{"compound": "Ni2ZrSn", "space_group": "Fm-3m", "system": "(331) surface, no spin", "method": "DFT (r2SCAN)", "vacuum work function [eV]": 4.26}